First-principles data

| Compound | Space group | Case | Theory | TC (MFA, magnetic force theorem) [K] |
|---|---|---|---|---|
| Cu3MnO5 | C2221 | transition: Curie | LDA force theorem, mean field | 211 |